DFT (r2SCAN) predicts that MgAl2S4 in Pmn21, no. 31 has a magnetic moment of 0.00 μ_B/atom. r²SCAN+rVV10 gives CaSiAs2 in I-42d, no. 122 a magnetic moment of 0.00 μ_B/atom. DFT (r2SCAN) gives Sr2CePtO6 in C2/m, no. 12 a magnetic moment of 0.00 μ_B/atom. DFT (PBE) predicts that Sc4AuTe2 in I4/mcm has a magnetic moment of 0.34 μ_B/atom. r²SCAN+rVV10 gives Tl2Te3 in C2/c a magnetic moment of 0.00 μ_B/atom. r²SCAN+U predicts that CoVReO7 in Cmc21, no. 36 (remark: the magnetic order is undecided) has a magnetic moment of 0.30 μ_B/atom. hybrid DFT (HSE06) gives LaCu3Fe4O12 in C2/m, no. 12 a magnetic moment of 0.00 μ_B/atom. DFT (r2SCAN) gives KVO3 in Pnma, no. 62 a magnetic moment of 0.00 μ_B/atom. DFT (r2SCAN) predicts that LiNb2O4 in P-3m1, no. 164 has a magnetic moment of 0.00 μ_B/atom. r²SCANh predicts that LiSrP in P-6m2, no. 187 has a magnetic moment of 0.00 μ_B/atom. r²SCAN+rVV10 gives Ag2InAlSe4 in Pc a magnetic moment of 0.00 μ_B/atom. DFT (r2SCAN) predicts that o-Fe3B has a magnetic moment of 1.79 μ_B/atom. DFT (r2SCAN) gives TiV2B2C in Pmmn a magnetic moment of 0.00 μ_B/atom. r²SCAN+rVV10 gives Cs2SeBr6 in P-3m1 a magnetic moment of 0.00 μ_B/atom. r²SCAN+U+rVV10 predicts that LiNiPO4·3H2O in P3, no. 143 (remark: the magnetic order is undecided) has a magnetic moment of 0.12 μ_B/atom. DFT (PBE) gives KLiHfF6 in P42/mmc a magnetic moment of 0.00 μ_B/atom. DFT (r2SCAN) gives LaCu3Mn4O11 in Cm, no. 8 a magnetic moment of 0.63 μ_B/atom. DFT (PBE) predicts that LuPt2B in P6222 has a magnetic moment of 0.00 μ_B/atom. DFT (r2SCAN) predicts that YMgCo3Si in R3 has a magnetic moment of 0.64 μ_B/atom. DFT (r2SCAN) predicts that Sr3CoO5 in I4/mcm, no. 140 has a magnetic moment of 0.00 μ_B/atom. r²SCAN+U gives NaZnNiF6 in P1, no. 1 a magnetic moment of 0.11 μ_B/atom. DFT (r2SCAN) predicts that TlBi2O6 in P42/mnm has a magnetic moment of 0.00 μ_B/atom. DFT (PBE) gives CuS in Pmmn, no. 59 a magnetic moment of 0.00 μ_B/atom. r²SCAN+rVV10 gives HfZrI4 in P2/m a magnetic moment of 0.00 μ_B/atom.